First-principles data

We ran LAK on r2SCAN geometries on cubic SrTiO3 (Pm-3m) doped with H on 2.08% of the O sites (1.0×10²¹ cm⁻³) (neutral dopants in a periodic supercell, undoped r2SCAN lattice parameters, without SOC) (remark: not checked against measurements) and found that its shift on doping of the lowest level into which the valence band edge splits is -0.247 eV, its spectral weight of the lowest level into which the valence band edge splits is 15 %, its shift on doping of the second-lowest level into which the valence band edge splits is -0.057 eV, its spectral weight of the second-lowest level into which the valence band edge splits is 46 %, its shift on doping of the third-lowest level into which the valence band edge splits is -0.001 eV and its spectral weight of the third-lowest level into which the valence band edge splits is 33 %.